First-principles data

Formula & System & Theory & Remark & Result \\
\hline
gas-phase reaction SnCl4 + HF → SnFCl3 + HCl & - & ωB97M-V//PBE0-D3(BJ) & not checked against measurements; the barrier from the reactants' complex may be much higher & single-step enthalpy barrier at 298 K from separated reactants 58.7 kJ mol⁻¹; GTS − ΣG(separated reactants) at 298 K and 1 bar, one step 97 kJ mol⁻¹; GTS − ΣG(separated reactants) at 500 K and 1 bar, one step 124 kJ mol⁻¹; GTS − ΣG(separated reactants) at 700 K and 1 bar, one step 151 kJ mol⁻¹ \\
gas-phase reaction Ni(EtCp)2 → Ni(EtCp)(CH3) + cyclo[C(CH2)CHCHCHCH] & - & optB88-vdW//PBE0-D3(BJ) & the same calculation in ωB97M-V missed its lab check on main-group barriers; the saddle lies below the separated products; a bond opens before this saddle, over an unknown barrier & activation enthalpy at 298 K (one step) 225.3 kJ mol⁻¹ \\
gas-phase reaction HfCp2Cl2 + Si(OH)(CH3)(OSiH3)2 → Hf(OSi(CH3)(OSiH3)2)Cp2Cl + HCl & second reactant: a molecular model of a silanol beside a methyl; surface modeled: a low-k organosilicate & PBE0-D3(BJ)//ωB97X-D3(BJ) & not checked against measurements; the saddle lies below the separated products & ΔH‡(298 K) relative to separated reactants on the singlet surface -14.9 kJ mol⁻¹ \\
the gas-phase reaction Ta(iPr)Cl4 → TaHCl4 + propene & - & CCSD(T)//PBE0-D3(BJ) & not checked against measurements; the saddle lies below the separated products & enthalpy of activation at 298 K (one step) 97.6 kJ mol⁻¹ \\
gas-phase reaction Al(NHMe)3 → AlH(NHMe)2 + HN=CH2 & - & CCSD(T)//PBE0-D3(BJ) & not checked against measurements & enthalpy of activation at 298 K (one step) 193.3 kJ mol⁻¹ \\
gas-phase reaction MoOBr3 + H2 → Mo(O)HBr2 + HBr & - & CCSD(T)//PBE0-D3(BJ) & not checked against measurements & single-step enthalpy barrier at 298 K from separated reactants 104.0 kJ mol⁻¹ \\
gas-phase protolysis CoCp(CO)2 + HCOOH → Co(HCOO)(CO)2 + CpH & - & r2SCAN-D4//ωB97X-D3(BJ) & the same calculation in ωB97M-V missed its lab check on activation energies & ΔH‡(298 K) relative to separated reactants on the singlet surface 136.0 kJ mol⁻¹ \\
gas-phase reaction SiMe2(NMe2)2 + HF → SiMe2F(NMe2) + HNMe2 & - & r2SCAN-D4//PBE0-D3(BJ) & not checked against measurements; the barrier from the reactants' complex may be much higher & single-step enthalpy barrier at 298 K from separated reactants 0.7 kJ mol⁻¹ \\
gas-phase reaction Ta(NMe2)5 + H2O → Ta(NMe2)4(OH) + HNMe2 & - & r2SCAN-D4//PBE0-D3(BJ) & not checked against measurements; the reactants first form a complex; the barrier from the reactants' complex may be much higher & single-step enthalpy barrier at 298 K from separated reactants -17.7 kJ mol⁻¹ \\
gas-phase reaction SnCl3(NMe2) → SnHCl3 + MeN=CH2 & - & CCSD(T)//PBE0-D3(BJ) & not checked against measurements & enthalpy of activation at 298 K (one step) 249.9 kJ mol⁻¹ \\
gas-phase reaction Sn(OMe)4 + H2S → Sn(OMe)3(SH) + MeOH & - & CCSD(T)//PBE0-D3(BJ) & not checked against measurements; the reactants first form a complex; the barrier from the reactants' complex may be much higher & single-step enthalpy barrier at 298 K from separated reactants 1.2 kJ mol⁻¹ \\
the gas-phase silylation CuI + SiH4 → Cu(SiH3) + HI & - & ωB97M-V//ωB97X-D3(BJ) & not checked against measurements; the saddle lies below the separated products & ΔH‡(298 K) relative to separated reactants on the singlet surface 92.6 kJ mol⁻¹ \\
gas-phase ligand-exchange reaction SiH2Cl2 + BH3 → SiH3Cl + BH2Cl & - & PBE0-D3(BJ)//ωB97X-D3(BJ) & not checked against measurements & ΔH‡(298 K) relative to separated reactants on the singlet surface 20.5 kJ mol⁻¹ \\
gas-phase reaction AlHBr2 → AlBr + HBr & - & ωB97M(2)//PBE0-D3(BJ) & the same calculation in ωB97M-V missed its lab check on main-group barriers & activation enthalpy at 298 K (one step) 277.4 kJ mol⁻¹ \\
gas-phase conversion of B(CH3)3 to BCl(CH3)2 via protonolysis by HCl with release of CH4 & - & ωB97M-V//ωB97X-D3(BJ) & this method missed its lab check on activation energies & ΔH‡(298 K) relative to separated reactants on the singlet surface 76.6 kJ mol⁻¹ \\
gas-phase reaction Al(CH3CH(CH3)O)(N(CH3)2)2 → AlH(N(CH3)2)2 + CH3C(CH3)O & - & ωB97M-V//PBE0-D3(BJ) in PySCF & this method missed its lab check on main-group barriers; the saddle lies below the separated products & activation enthalpy at 298 K (one step) 150.3 kJ mol⁻¹ \\
gas-phase conversion of WF6 to W(NH2NH)F5 via protonolysis by N2H4 with release of HF & - & CCSD(T)//ωB97X-D3(BJ) & the same calculation in ωB97M-V missed its lab check on activation energies; its basis overbinds saddles with such heavy atoms, so the barrier is probably too low & ΔH‡(298 K) relative to separated reactants on the singlet surface 65.7 kJ mol⁻¹ \\
the gas-phase reaction HfCl4 + cyclo[OSiH2OSiH2OSiH2] → Hf(OSiH2OSiH2OSiH2Cl)Cl3 & second reactant: a molecular model of a siloxane ring of three Si; surface modeled: silica & ωB97M-V//ωB97X-D3(BJ) & not checked against measurements & ΔH‡(298 K) relative to separated reactants on the singlet surface 38.9 kJ mol⁻¹ \\
gas-phase reaction BMe2(NiPr2) → BHMe2 + iPrN=CMe2 & - & CCSD(T)//PBE0-D3(BJ) & not checked against measurements & enthalpy of activation at 298 K (one step) 207.5 kJ mol⁻¹ \\
abstraction reaction WF6 + SiH3 → WF5 + SiH3F in the gas phase & - & ωB97M-V//ωB97X-D3(BJ) & this method missed its lab check on activation energies; strong spin-orbit coupling is left out & enthalpy of the doublet transition state relative to the separated reactants at 298 K 27.8 kJ mol⁻¹ \\
gas-phase abstraction Ru(EtCp)(dmpd) + CH3 → Ru(CH3C(CH2)CHC(CH2)CH2)(EtCp) + CH4 & dmpd: 2,4-dimethylpentadienyl & PW6B95-D3(BJ)//ωB97X-D3(BJ) & the same calculation in ωB97M-V missed its lab check on activation energies & enthalpy of the doublet transition state relative to the separated reactants at 298 K 31.5 kJ mol⁻¹ \\
gas-phase reaction Al(acac)(CH3)2 → Al(CH3C(O)CHC(CH2)O)(CH3) + CH4 & acac: acetylacetonate & ωB97M-V//PBE0-D3(BJ) & this method missed its lab check on main-group barriers & activation enthalpy at 298 K (one step) 223.3 kJ mol⁻¹ \\
the gas-phase oxidative addition WCp2 + NH3 → WH(NH2)Cp2 & - & PBE0-D3(BJ)//ωB97X-D3(BJ) & the same calculation in ωB97M-V missed its lab check on activation energies; strong spin-orbit coupling is left out & activation enthalpy ΔH‡ at 298 K for the triplet pathway from isolated reactants 138.2 kJ mol⁻¹ \\
homogeneous gas-phase ligand metathesis WCl6 + SiH3N(CH3)2 → W(N(CH3)2)Cl5 + SiH3Cl & - & PBE0-D3(BJ)//ωB97X-D3(BJ) & not checked against measurements; part of the path wasn't followed, so the barrier may be higher & ΔH‡(298 K) relative to separated reactants on the singlet surface 92.7 kJ mol⁻¹ \\